Computed values

## monoclinic AlNbO4 (space group C2/m), Ti on Nb's site
HSE06 results
E(+/0) - E_VBM: 0.07 eV
E_CBM - E(+/0): 4.60 eV
E(0/−) - E_VBM: 1.47 eV
E_CBM - E(0/−): 3.20 eV

## SiS2-type beryllium diiodide, point defect Cu_{i}
r²SCAN+rVV10 with HSE06 band edges results
E(+/−) - E_VBM: 3.04 eV
E_CBM - E(+/−): 1.74 eV

## Sr2GaNbO6 (space group I4/m), Ga on Nb's site
HSE06 results
E(−/2−) - E_VBM: 0.83 eV
E_CBM - E(−/2−): 4.13 eV

## YAuS2 (space group R-3m), Y on Au's site
HSE06 results
remark: further charges may be stable
E(2+/0) - E_VBM: 1.60 eV
E_CBM - E(2+/0): 1.16 eV

## CuZn2InSe4 (space group I-42m), interstitial H
r²SCAN with HSE06 band edges results
remark: further charges may be stable
E(+/−) - E_VBM: 1.23 eV
E_CBM - E(+/−): 0.21 eV

## YAP (yttrium monoaluminate), point defect Mg_{Al}
r²SCAN with HSE06 band edges results
remark: further charges may be stable
E(0/−) - E_VBM: 0.95 eV
E_CBM - E(0/−): 6.41 eV

## 4H-carborundum, C_{Si}-B_{Si} associate
r2SCAN results
E(+/0) - E_VBM: -0.05 eV
E(0/−) - E_VBM: 0.52 eV

## chalcopyrite CdSb2Si, point defect V_{Sb}
HSE06 results
remark: further charges may be stable
E(0/−) - E_VBM: 0.01 eV
E_CBM - E(0/−): 0.93 eV